[r2SCAN] SnMoO4 (tin molybdenum oxide) (No. 88): magnetization M = 0.0 μB/atom
[r2SCAN] CeHfAsO6 (No. 149) (remark: the magnetic order is undecided): magnetization M = 0.1 μB/atom
[r2SCAN] Pt15Sn14S18 (platinum tin sulfide) (No. 146): magnetization M = 0.0 μB/atom
[r2SCAN+rVV10] BaInSbF (No. 129): magnetization M = 0.0 μB/atom
[r2SCAN+U] KCuO2 (Pmmm): magnetization M = 0.0 μB/atom
[vdW-DF-cx] HfNb3S8 (hafnium niobium sulfide) (No. 10): magnetization M = 0.0 μB/atom
[r2SCAN] Ba4CaTiNb2O12 (No. 8): magnetization M = 0.0 μB/atom
[r2SCAN+rVV10] Ba2AlSbTe5 (Pnma): magnetization M = 0.0 μB/atom
[r2SCAN] Ba4Al6WO16 (barium aluminum tungsten oxide) (No. 119): magnetization M = 0.0 μB/atom
[r2SCAN] OsBeGe (osmium beryllium germanide) (No. 43): magnetization M = 0.0 μB/atom
[r2SCAN+rVV10] SnGeTeSe (No. 31): magnetization M = 0.0 μB/atom
[r2SCAN+rVV10] Ga2GeTe4 (I4): magnetization M = 0.0 μB/atom
[r2SCAN] VFe4CoSi2 (vanadium iron cobalt silicide) (No. 160): magnetization M = 0.0 μB/atom
[r2SCAN+rVV10] ZnRh2Se4 (zinc rhodium selenide) (No. 227): magnetization M = 0.0 μB/atom
[r2SCAN+U] Ni4(AsO4)(PO4)F2 (No. 14) (remark: the magnetic order is undecided): magnetization M = 0.1 μB/atom
[r2SCAN+U] FeTi6TaO16 (iron titanium tantalum oxide) (No. 12): magnetization M = 0.0 μB/atom
[r2SCAN] Mg4Zr12C3N13 (No. 166): magnetization M = 0.0 μB/atom
[r2SCAN] Fe-Co-Ga compound Fe3Co4Ga (No. 166): magnetization M = 1.9 μB/atom
[r2SCAN+rVV10] Li2Sn2S3 (lithium tin sulfide) (No. 166): magnetization M = 0.0 μB/atom
[r2SCAN+rVV10] Li2Cd3GeTe3Se2S (No. 8): magnetization M = 0.0 μB/atom
[r2SCAN] HfTi2Cu (P4/mmm): magnetization M = 0.0 μB/atom
[r2SCAN] gamma2-Mn5Al8 (R3m): magnetization M = 0.0 μB/atom
[r2SCAN+D4] VGaSi (vanadium gallium silicide) (No. 63): magnetization M = 0.0 μB/atom
[HSE06] Ba2AlTaO6 (Fm-3m): magnetization M = 0.0 μB/atom
[r2SCAN] La2YGa3Al2O12 (No. 142): magnetization M = 0.0 μB/atom
[r2SCAN+rVV10] In3AlGeSiAs4 (Pmn21): magnetization M = 0.0 μB/atom
[r2SCAN] epsilon-VO(PO4) (No. 9): magnetization M = 0.0 μB/atom
[r2SCAN] VN (vanadium nitride) (No. 186): magnetization M = 0.0 μB/atom
[r2SCAN+rVV10] NaMgPdAgSb2 (No. 160): magnetization M = 0.0 μB/atom
[r2SCAN] Li-Mg-Ga compound Li4MgGa2 (No. 166): magnetization M = 0.0 μB/atom
[r2SCAN] Sn2O (tin oxide) (No. 166): magnetization M = 0.0 μB/atom
[r2SCAN+rVV10] Cs-In-Bi compound Cs3InBi2 (No. 72): magnetization M = 0.0 μB/atom